{"formula": "marcasite LiO2", "sg": "Pnnm", "xc": "r2SCAN", "magnetic moment per atom [Bohr magnetons per atom]": 0.00}
{"formula": "GdPt2", "sg": "Pnma", "xc": "r2SCAN", "remark": "the magnetic order is undecided", "magnetic moment per atom [Bohr magnetons per atom]": 2.39, "experiment": "GdPt2 (Fd-3m): saturation moment per atom 2.26 μB"}
{"formula": "NaYSe₂", "sg": "R3̄m", "xc": "HSEsol", "magnetic moment per atom [Bohr magnetons per atom]": 0.00}
{"formula": "Al₃VO₆", "sg": "C2", "xc": "r2SCAN+U", "magnetic moment per atom [Bohr magnetons per atom]": 0.00}
{"formula": "CsPd₃Pb₅", "sg": "P6/mmm", "xc": "r2SCAN", "magnetic moment per atom [Bohr magnetons per atom]": 0.00}
{"formula": "FeO2", "sg": "Pbca", "xc": "r2SCAN", "magnetic moment per atom [Bohr magnetons per atom]": 0.00}
{"formula": "Mn₂SbN₃", "sg": "Cmc2₁", "xc": "r2SCAN+rVV10", "magnetic moment per atom [Bohr magnetons per atom]": 0.00}
{"formula": "RbSb4F13", "sg": "P1", "xc": "r2SCAN+D3", "magnetic moment per atom [Bohr magnetons per atom]": 0.00}
{"formula": "NaMnGa2As", "sg": "P4/nmm", "xc": "PBE", "magnetic moment per atom [Bohr magnetons per atom]": 0.00}
{"formula": "TaMn₄Co₁₀Ge₅", "sg": "I4/m", "xc": "r2SCAN", "magnetic moment per atom [Bohr magnetons per atom]": 1.15}
{"formula": "LiDyS₂", "sg": "P3̄m1", "xc": "r2SCAN+rVV10", "remark": "4f moments left out", "magnetic moment per atom [Bohr magnetons per atom]": 0.00}
{"formula": "Li₂ScNiAl₂", "sg": "Cmcm", "xc": "PBE", "magnetic moment per atom [Bohr magnetons per atom]": 0.00}
{"formula": "EuBeSiO4", "sg": "P63", "xc": "r2SCAN+rVV10", "remark": "the magnetic order is undecided", "magnetic moment per atom [Bohr magnetons per atom]": 1.00}
{"formula": "CaMnO₂", "sg": "Fd3̄m", "xc": "r2SCAN+U", "magnetic moment per atom [Bohr magnetons per atom]": 0.00}
{"formula": "Li₁₂O₅N₂", "sg": "Pmmm", "xc": "r2SCAN", "magnetic moment per atom [Bohr magnetons per atom]": 0.00}
{"formula": "K₂CuNbS₄", "sg": "Fddd", "xc": "r2SCANh", "magnetic moment per atom [Bohr magnetons per atom]": 0.00}